| Compound | Symmetry | Case | Theory | V/N [Å3/atom] |
|---|---|---|---|---|
| Nb2FeS6 | Cm | -1.6% uniaxial strain along [010] | r2SCAN+rVV10 | 18.2 |